Calculated properties

## cubic WO₃, -1% uniaxial strain along [110]
DFT-PBE results
crystallographic density D_x: 6.889 g/cc
mean distance to the closest neighbouring atom: 1.911 Å
shortest O–neighbor distance in the first coordination shell: 1.910 Å
longest O bond length in the first coordination shell: 1.914 Å
average transverse strain: 0.338 %
expt.: unstrained WO3 (P21/c): density 7.16 g/cm³ (crystalline, approximate)